Formula, Space group, Functional, Cell parameter a [Å], Lattice parameter c [Å], ρ [g/cm^3], Mean nearest-neighbor separation [Å], measured
InLiS2, "P3m1, trigonal", HSE06, 3.794, 6.532, 3.792, 2.467, "InLiS2 (orthorhombic, Pna21): density 3.54 g/cm³"